Crystal  Case  Theory  Remark  Result
amorphous InGaZnO4  defect-free, quenched sample 4  r2SCAN ΔSCF  such values missed their lab check; a learned potential made the glass  change in the mean binding-energy difference O 1s less In 3d (relative to crystalline In2O3) 0.22 eV; change in the mean binding-energy difference O 1s less Ga 2p (relative to crystalline β-Ga2O3) -0.25 eV; change in the mean binding-energy difference O 1s less Zn 2p (relative to crystalline ZnO) -0.45 eV
amorphous InZnO_x (In/Zn = 1/3)  non-defective cell, melt-quench realization 4  r2SCAN ΔSCF  such values missed their lab check; a learned potential made the glass  change in the mean binding-energy difference O 1s less In 3d (relative to crystalline In2O3) 0.03 eV; change in the mean binding-energy difference O 1s less Zn 2p (relative to crystalline ZnO) -0.53 eV
amorphous InZnO_x (In/Zn = 5/1)  non-defective cell, melt-quench realization 2  r2SCAN ΔSCF  such values missed their lab check; a learned potential made the glass  change in the mean binding-energy difference O 1s less In 3d (relative to crystalline In2O3) -0.16 eV; change in the mean binding-energy difference O 1s less Zn 2p (relative to crystalline ZnO) -0.41 eV
In-Ga-Zn oxide (amorphous, 4:2:3 metal atomic ratio)  no defects introduced  r2SCAN ΔSCF  such values missed their lab check; a learned potential made the glass  change in the mean binding-energy difference O 1s less In 3d (relative to crystalline In2O3, highest of 6 quenched samples) 0.15 eV; scatter (1σ) of the change in the mean binding-energy difference O 1s less In 3d (over 6 quenched samples) 0.06 eV; change in the mean binding-energy difference O 1s less Zn 2p (relative to crystalline ZnO, mean over 6 quenched samples) -0.31 eV; change in the mean binding-energy difference O 1s less Zn 2p (relative to crystalline ZnO, lowest of 6 quenched samples) -0.39 eV; change in the mean binding-energy difference O 1s less Zn 2p (relative to crystalline ZnO, highest of 6 quenched samples) -0.24 eV; scatter (1σ) of the change in the mean binding-energy difference O 1s less Zn 2p (over 6 quenched samples) 0.06 eV
amorphous InGaO_x (In/Ga = 1/5)  non-defective cell, melt-quench realization 2  LAK ΔSCF on r2SCAN geometries  such values missed their lab check; a learned potential made the glass  change in the mean binding-energy difference O 1s less In 3d (relative to crystalline In2O3) 0.30 eV; change in the mean binding-energy difference O 1s less Ga 2p (relative to crystalline β-Ga2O3) -0.15 eV
In-Ga-Zn oxide (amorphous, 1:3:6 metal atomic ratio)  non-defective cell, melt-quench realization 2  r2SCAN ΔSCF  such values missed their lab check; a learned potential made the glass  change in the mean binding-energy difference O 1s less In 3d (relative to crystalline In2O3) 0.21 eV; change in the mean binding-energy difference O 1s less Ga 2p (relative to crystalline β-Ga2O3) -0.16 eV; change in the mean binding-energy difference O 1s less Zn 2p (relative to crystalline ZnO) -0.25 eV
In-Ga-Zn oxide (amorphous, 5:1:6 metal atomic ratio)  non-defective cell, melt-quench realization 4  HSE06 ΔSCF on r2SCAN geometries  such values missed their lab check; a learned potential made the glass  change in the mean binding-energy difference O 1s less In 3d (relative to crystalline In2O3) -0.06 eV; change in the mean binding-energy difference O 1s less Ga 2p (relative to crystalline β-Ga2O3) -0.48 eV; change in the mean binding-energy difference O 1s less Zn 2p (relative to crystalline ZnO) -0.46 eV
In-Ga-Zn oxide (amorphous, 1:3:2 metal atomic ratio)  non-defective cell, melt-quench realization 4  HSE06 ΔSCF on r2SCAN geometries  such values missed their lab check; a learned potential made the glass  change in the mean binding-energy difference O 1s less In 3d (relative to crystalline In2O3) 0.41 eV; change in the mean binding-energy difference O 1s less Ga 2p (relative to crystalline β-Ga2O3) -0.07 eV; change in the mean binding-energy difference O 1s less Zn 2p (relative to crystalline ZnO) -0.09 eV
In-Ga-Zn oxide (amorphous, 3:1:1 metal atomic ratio)  non-defective cell, melt-quench realization 3  LAK ΔSCF on r2SCAN geometries  such values missed their lab check; a learned potential made the glass  change in the mean binding-energy difference O 1s less In 3d (relative to crystalline In2O3) 0.02 eV; change in the mean binding-energy difference O 1s less Ga 2p (relative to crystalline β-Ga2O3) -0.42 eV; change in the mean binding-energy difference O 1s less Zn 2p (relative to crystalline ZnO) -0.43 eV
In-Ga-Zn oxide (amorphous, 4:1:1 metal atomic ratio)  non-defective cell, melt-quench realization 4  LAK ΔSCF on r2SCAN geometries  such values missed their lab check; a learned potential made the glass  change in the mean binding-energy difference O 1s less In 3d (relative to crystalline In2O3) 0.00 eV; change in the mean binding-energy difference O 1s less Ga 2p (relative to crystalline β-Ga2O3) -0.51 eV; change in the mean binding-energy difference O 1s less Zn 2p (relative to crystalline ZnO) -0.52 eV